Simulation summary

OFR2 gives ZrAuAl₂ (P4/mmm, no. 123) (lattice parameters set to ZrAuGa₂ values) a calculated band gap of 0.00 eV.
DFT-LDA predicts that YPt₂Cu (I4/mmm, no. 139) has an electronic density of states near the Fermi level (within about 0.2 eV) of 0.315 states/eV per atom and a mean Fermi velocity ⟨vF⟩ of 6.590 10⁵ m/s.